First-principles data

| compound | symmetry | system | theory | remark | γ_surf [J m-2] |
|---|---|---|---|---|---|
| Zr3TiN2 | Amm2 | (010) surface, 3.8 Å film | r2SCAN | doubtful: it includes the strain energy of another functional's geometry | 2.29 |
| Al3As2Sb | Imm2 | (100) surface, 8.3 Å film | rSCAN | doubtful: it includes the strain energy of another functional's geometry | 0.73 |
| HfNi2Si2 (hafnium nickel silicide) | I4/mmm, #139 | (100) surface, 5.6 Å film | PW91 | doubtful: it includes the strain energy of another functional's geometry | 2.17 |
| Ti3NbCN3 | Cm, #8 | (010) surface, 4.5 Å film | PBEsol | - | 3.21 |